Computed values

scalar-relativistic r2SCAN gives the W + Ir system (two neutral atoms in free space) (lowest electronic state found, head-on collision, vs. center-of-mass energy) (remark: not checked against measurements) a r_min at 300 eV of 0.990 Å, a r_min at 1000 eV of 0.765 Å and a r_min at 3000 eV of 0.582 Å. RPBE//rev-vdW-DF2 gives the reaction SiCl2OCH(CH2N(CH3)2)(CH3)* → SiClOCH(CH2N(CH3)2)(CH3)* + Cl* on Ni/Si-terminated NiSi(111) (remark: not checked against measurements) a reaction energy at infinite separation of the adsorbed species of -0.68 eV. r2SCAN meta-GGA predicts that a Si dangling bond (backed by two Si and one O) near the interface of HfO2/SiO2 on Si(001) (0.5 Å into the Si from interface 4, the lower (001) face of Si against SiO2, total charge 0, reaction: Si-H → bare Si + H in a nearby bond) (remark: one path at one site in one model; the bonds that change differ from those named; only H's modes are counted; the same calculation in HSE06 missed its lab check) has a vibrational zero-point term in the forward activation barrier for ¹H of -0.058 eV, a zero-point energy contribution to the forward reaction barrier for deuterium of -0.041 eV, a zero-point energy correction to the reverse barrier for hydrogen of -0.065 eV, a ΔZPE of the reverse barrier with deuterium of -0.046 eV, a ΔZPE of reaction for H of 0.007 eV and a reaction ZPE change, products minus reactants, with D of 0.005 eV. LAK + Boltzmann transport with a constant mean free path predicts that C15 ScNi2 (r2SCAN-optimized geometry) (remark: not checked against measurements) has an orbital magnetoresistance with the field perpendicular to the current (three-axis average, field × mean free path = 100 T nm) of 1.3 %, an orbital magnetoresistance with the field perpendicular to the current (three-axis average, field × mean free path = 1000 T nm) of 56 %, a longitudinal Lorentz-force magnetoresistance Δρ/ρ0 (three-axis mean, B × mean free path = 100 T nm) of 0.79 % and a longitudinal Lorentz-force magnetoresistance Δρ/ρ0 (three-axis mean, B × mean free path = 1000 T nm) of 20 %. DD-PBE0 on HSE06 geometries predicts that the carbon-vacancy pair (C_N–Va_O) in Si2N2O (#36) (charge +2, spin 1/2, about C1 symmetry, nucleus: Si with 1 O at 1.62 Å and 3 N at 1.71 to 1.74 Å, 4.46 Å from the atom with the most spin) has an integrated spin magnetization in the atom's Voronoi volume of 0.003 electrons. r2SCAN ΔSCF predicts that a Zn atom (with a share of the trapped electrons; neighbours O at 1.99, 2.02 and 2.29 Å; nearest metal Ga at 2.51 Å; 1.57 Å from the defect) at an O vacancy (charge 0; the missing O was bonded to 2 Ga and 1 Zn; nearest metals Zn at 1.6 Å, Ga at 1.6 Å, Ga at 2.7 Å, Zn at 3.7 Å and Ga at 3.7 Å) in a-Ga-Zn-O (cation ratio Ga:Zn = 1:1) (remark: not checked against measurements; a learned potential made the glass) has a Zn 2p core-level binding energy shift relative to the Zn average in the defect-free film of -0.01 eV. optB88-vdW//r2SCAN+rVV10 gives H2O adsorbed on a full inhibitor layer of 3-hexyne (bound by hexyne + H* → C6H11*; 2.5 per nm²) on amorphous HfO2 with 6.7×10¹⁴ OH/cm² (supercell area of 1.19 nm²) (remark: r2SCAN+rVV10 missed its lab check on layers' densities and losses; one patch of a glass that a learned potential made) a molecular adsorption energy (negative if bound) of -0.97 eV. ωB97M-V//ωB97X-D3(BJ) predicts that the gas-phase formation of MoHF5 and Al(CH3)2F from MoF6 and AlH(CH3)2 via ligand exchange (remark: not checked against measurements) has a TS enthalpy at 298 K relative to separated reactants (singlet pathway, step 1 of 2) of -3.8 kJ mol⁻¹. scalar-relativistic LDA gives the He + Os system (two neutral atoms in free space) (lowest-lying state found, measured from the free-atom dissociation limit) (remark: not checked against measurements; lacks spin-orbit coupling, which matters here) a two-body interaction energy at 2 Å separation of 0.330 eV, a two-body interaction energy at 2.2 Å separation of 0.191 eV, a two-body interaction energy at 2.4 Å separation of 0.104 eV, a two-body interaction energy at 2.6 Å separation of 0.048 eV, a two-body interaction energy at 2.8 Å separation of 0.014 eV and a two-body interaction energy at 3 Å separation of -0.004 eV. HSE06 on r2SCAN geometries predicts that a Zn atom (neighbours O at 1.91, 1.92 and 2.02 Å; H at 1.87 Å; nearest metal Ga at 2.96 Å; 1.87 Å from the defect) at interstitial H (charge -1; as H on metal; nearest metals Zn at 1.9 Å, In at 1.9 Å, Ga at 2.6 Å, In at 2.8 Å and Zn at 2.8 Å) in amorphous multicomponent oxide with In, Ga and Zn cations in a mole ratio of 1:3:2 (remark: such values missed their lab check; a learned potential made the glass; usually not the lowest form at this charge; includes a lasting rearrangement of the glass) has a C_Q (e²qQ/h) of ⁶⁷Zn of -34.2 MHz and a quadrupole asymmetry parameter η of 0.79. ωB97M-V/SMD//B3LYP-D4 with no outer waters gives the [Co(H2NSO3)(H2O)5]⁺ cation in water (octahedral, quartet, ligand bound by 1 amide N; ligand, in any protonation state: sulfamate) a Co IAO atomic charge of 1.43 e, a q_IAO(H2NSO3 ligand) of -0.77 e, an IAO group charge averaged over the water ligands of 0.07 e, an IAO charge on the most positive H of 0.435 e and an unpaired spin population on the Co atom of 2.80. RPBE//rev-vdW-DF2 gives HCN(a) → CN(a) + H(a) on the Ir(211) facet (remark: not checked against measurements) a reaction energy at infinite separation of the adsorbed species of -0.12 eV. r2SCAN+rVV10 predicts that a single Co adatom on bare α-quartz SiO2(0001), closed by siloxane bridges has a shortest distance to an O atom at the most stable adsorption site of 2.18 Å, a perpendicular height over the clean surface's highest atom, in the most favorable site of 2.12 Å, a q_Bader at the most stable adsorption site of 0.05 e and a size of the adatom's Hirshfeld spin moment at its lowest-energy binding site of 2.90 μB. vdW-DF2 predicts that CoCp2 adsorbed on Ru(0001), with a full layer of H in fcc hollows (molecularly adsorbed at 0.99 per nm²) (remark: not checked against measurements) has an electronic adsorption energy ΔE_ads, exothermic negative of -0.99 eV. DFT (PBEsol) predicts that layered hexagonal (held flat) GaN with Sc on 33.3% of the cation sites (stress-free, one quasi-random Ga32Sc16N48 cell) has a lattice parameter a of 3.452 Å and a unit-cell dimension along the c axis of 4.536 Å. HISS gives intact In–O bond near the amorphous Al2O3/amorphous InGaZnO4 interface (2.0 Å into the amorphous InGaZnO4 from interface 1, total charge 0, reaction: among the atoms of In-O + HF, a step that breaks In-O, In-O, In-O, In-O, Zn-O, O-Al and O-H and forms In-O, In-O, In-F, In-O, O-Al, O-Al and O-H) (remark: one path at one site in one model; a more direct path may be much lower; may include a change elsewhere in the stack; not checked against measurements) a forward reaction barrier of 0.91 eV and an activation energy of the reverse reaction of 1.65 eV. r2SCAN on r2SCAN+rVV10 geometries gives a free-standing (110) slab of tetragonal (P42/nmc) ZrO2 with 2 cation layers (Miller indices refer to a 3.6 × 3.6 × 5.2 Å cell, 2 O per 26 Å² cell on each surface replaced by 2 F each) (remark: not checked against measurements; the film left that phase as it relaxed, and what it became depends on the search; the bare film was held to its symmetry) a reaction energy ΔEr of the pristine film with HF, releasing H2O, per O replaced by 2 F (negative if favourable) of -3.541 eV. rev-vdW-DF2 gives the conversion of adsorbed Al(CH3)2BrCl and adsorbed TiBr3 into adsorbed Ti(CH3)Br3 and adsorbed Al(CH3)BrCl on Al-terminated Al3Ti(110) (remark: the saddle is only one stage's, and another may be higher; DFT didn't follow the whole path) a stretched Al-C bond length in the TS geometry (bond breaking) of 2.39 Å, a C···Ti distance in the TS geometry (bond making) of 3.02 Å, a magnitude of the TS imaginary frequency with the slab atoms held fixed of 44 cm-1, a transition-state net Bader charge of the adsorbate of -1.69 e and a zero-point energy correction to the forward activation energy of 0.01 eV. ωB97M-V//ωB97X-D3(BJ) gives I-atom loss on electron ionization of gaseous BClI (products: BCl⁺ + I + 2 e⁻) (remark: not checked against measurements) a thermodynamic threshold (T = 0 K) of 11.63 eV. r2SCAN with semicore states predicts that an O atom (bonded to 3 In at 2.09 to 2.15 Å) in a-In-Ga-O (cation ratio In:Ga = 2:1) (defect-free, melt-quenched sample 1) (remark: such values missed their lab check; a learned potential made the glass) has a C_Q (e²qQ/h) of ¹⁷O of 5.03 MHz. LAK on r2SCAN geometries predicts that a Ga atom (bonded to 5 O at 1.85 to 2.13 Å) in amorphous Ga-Zn oxide (Ga:Zn = 5:1) (defect-free, quenched sample 1) (remark: such values missed their lab check; a learned potential made the glass) has a gallium-71 quadrupolar coupling C_Q of 12.9 MHz. HSE06 hybrid DFT predicts that a near-interface O vacancy in interface model 3 of SiO2 on Si(001) (a-SiO2 side, 5.6 Å from interface 1, site with 2 Si nearest neighbors) (remark: one site in one model; this method missed its lab check) has an A_iso(29Si) of the atom with the highest spin population, q = +1 of -1127.7 MHz. r2SCAN meta-GGA gives an O atom (bonded to 2 In and 1 Ga; 2.56 Å from the defect) at an O vacancy holding two H (charge +2; as one H on metal and a hydroxyl; the missing O was bonded to 2 In, 1 Ga and 1 Zn; nearest metals In at 2.0 Å, In at 2.2 Å, Ga at 2.2 Å, Zn at 2.9 Å and Ga at 3.4 Å) in amorphous multicomponent oxide with In, Ga and Zn cations in a mole ratio of 3:1:2 (remark: not checked against measurements; a learned potential made the glass; without the cell's charged background, about 0.2 eV higher per unit of positive charge; with the core hole its sign may differ) an O 1s binding energy shift without final-state effects, relative to the O average in the defect-free film of 0.52 eV and an initial-state ΔBE(O 1s) vs. the same atom without the defect of 0.30 eV. r2SCAN meta-GGA gives Ta impurity in Al3Sc (#221) (chemical-potential range limited by precipitation of the pure elements or by vacancies forming spontaneously, without other compounds as competing phases) (remark: this method missed its lab check; this route is in doubt) an equilibrium activation energy Q for diffusion via Al vacancies in the Al-rich limit, measured from its lowest-energy site of 5.09 eV and an equilibrium activation energy for diffusion by the Al vacancy mechanism, relative to its most stable site (Sc-rich limit) of 2.31 eV. PBEsol ΔSCF on r2SCAN+rVV10 geometries gives an O atom (in C8H10O2Ru; bonded to C; one of 2 alike) of the adsorbed product of the step Ru(dmbd)(CO)3 → Ru(dmbd)(CO)2* + CO* (dmbd = 2,3-dimethylbutadiene) on uncovered (111) face of platinum (coverage 0.94 × 10¹⁴ cm⁻²) (remark: not checked against measurements; the program warned about the relaxation's electronic state; the product may have lower forms) a ΔEB(O 1s) with Φ of the adsorbate-free surface added, referenced to the O site bonded to C in gaseous Ru(2,3-dimethylbutadiene)(CO)3 of -2.25 eV. r2SCAN+rVV10//rev-vdW-DF2 predicts that the reaction Al(CH3CH(CH2)CH3)3* + CuCl* → Al(CH3CH(CH2)CH3)3Cl* + Cu* on Al-terminated θ-CuAl2(001) (remark: this method puts whole depositions too far uphill; the surface itself rearranges) has a reaction energy at infinite separation of the adsorbed species of -0.13 eV. ωB97M-V//ωB97X-D3(BJ) predicts that the gas-phase dissociative ionization e⁻ + Si2H5Cl → Si2H5 + Cl⁺ + 2 e⁻ (parent molecule: chlorodisilane) (remark: not checked against measurements) has a thermodynamic threshold (T = 0 K) of 17.56 eV. scalar-relativistic PBE0 gives an isolated pair of neutral Rh and Cd atoms (lowest electronic state found, relative to the separate atoms) (remark: not checked against measurements) a two-body interaction energy at 2.4 Å separation of -0.607 eV. RPBE//r2SCAN+rVV10 predicts that the etch step (*C)3SiH + HF(g) + HF(g) → (*C)3SiF + HF(g) + H2(g) (HF replacing H, with a second HF as the proton's relay) on 4H-SiC(0001), with one H on each top Si atom (0.98 nm² cell) (remark: not checked against measurements; on the hexagonally stacked one of this polytype's two terraces) has a combined adsorption energy E_ads of both molecules in the pre-reaction complex (negative if favourable) of -0.16 eV, a ΔE_rxn with reactants and products at infinite separation of -1.12 eV, a reaction energy from separated reactants to adsorbed products of -1.20 eV and an energy cost of releasing both volatile products from the surface into the gas phase of 0.08 eV. transition-state theory on optB88-vdW//r2SCAN+rVV10 gives the reaction AlCl3 → AlCl2* + Cl* at a full inhibitor layer of aniline (bound by aniline → C6H6N* + ½ H2; 2.0 per nm²) on clean (110) facet of W (in-plane cell area 1.48 nm², pressure of the gas 10 Pa) (remark: not checked against measurements; with estimated vibrations) an Arrhenius Ea of the reaction from the adsorbed state at 250 °C of 0.26 eV, a log10 of the forward rate constant from the adsorbed state (s⁻¹) at 250 °C of 10.5, a base-10 logarithm of the reverse rate coefficient in s⁻¹ at 250 °C of 9.5 and a log10 of the forward rate per site in s⁻¹ at 250 °C, ignoring the reverse reaction of 4.3. r2SCAN-D4//rev-vdW-DF2 predicts that solid Ti(C13H21)Cl3 (C13H21 has SMILES CCCC[c-]1c(C)c(C)c(C)c1C) (molecular crystal, space group Pbca, 8 formula units per primitive cell) (remark: the same calculation in rev-vdW-DF2 missed its lab check on differences between like compounds) has an electronic energy change on sublimation (no vibrational terms) of 113.4 kJ mol⁻¹, a heat of sublimation at 298 K (approximated as static energy − 2RT) of 108.4 kJ mol⁻¹ and a D4 term of the sublimation energy excluding zero-point and thermal effects of 65.0 kJ mol⁻¹. PBEsol + Boltzmann transport gives Ru2NbAl (Fm-3m) (remark: the same calculation in r2SCAN missed its lab check; it has a gap in HSE06, so may be no metal) an electron mean free path λ at 295 K, from the ρλ product and the phonon-limited resistivity of 31.7 nm and a current-weighted electron mean free path at 295 K of 33.7 nm.